DFT results

According to GGA-PBEsol, tetragonal Al3SbAs2 (I-4m2) (remark: without LO-TO splitting) has an ω_max(Γ) of 365 cm⁻¹.

According to GGA-PBEsol, rhombohedral Hg2Zn3Se4Te (R3m) (+1% biaxial strain in the (0001) plane, other dimensions held) (remark: without LO-TO splitting) has an ω_max(Γ) of 219 cm⁻¹.